BPS4 (P222, orthorhombic) was studied in r2SCAN+rVV10, where its shear modulus equals 10.2 GPa, its Young's modulus (Y) equals 26.4 GPa, its Poisson's ratio ν equals 0.29, its density ρ equals 2.22 g/cm^3, its B equals 14.2 GPa and its universal anisotropy factor A_U equals 37. As measured, BPS4 (α, orthorhombic, I222) has a density of 2.12 g/cm³ (calculated from measured lattice parameters, X-ray).